| compound | case | functional | remark | result |
|---|---|---|---|---|
| amorphous Ga2O3 | Ga atom (bonded to 5 O; to 4 O without the defect; 2.53 Å from the defect) at interstitial H (charge -1; as a hydroxyl; nearest metals Ga at 2.4 Å, Ga at 2.5 Å, Ga at 2.5 Å, Ga at 2.6 Å and Ga at 2.7 Å) | r2SCAN | not checked against measurements; a learned potential made the glass; metals trap two of the electrons, and in HSE06 such forms are almost never as stable as charge +1; includes a lasting rearrangement of the glass; without the cell's charged background, about 0.2 eV higher per unit of positive charge; with the core hole its sign may differ | initial-state contribution to the Ga 1s binding energy shift from the average over Ga atoms in the defect-free film 0.04 eV; initial-state chemical shift of the Ga 1s XPS binding energy from the same atom's defect-free value -0.47 eV |
| interfacial N in the Rh(111)/Si₃N₄(0001) coincidence interface (beta polymorph of Si₃N₄) | one solute atom per 1.56 nm², matched at 25:3 surface cells, rotated by 30°, Si3N4 strained by 2% and 2% | PBEsol | the same calculation in r2SCAN missed its lab check; an idealized interface, with no sites tried inside the Si3N4 | effect of solute on work of separation, per solute atom, Rice-Wang (positive = cohesion-enhancing, negative = embrittling), Rh-side fracture surface carrying the solute -1.17 eV |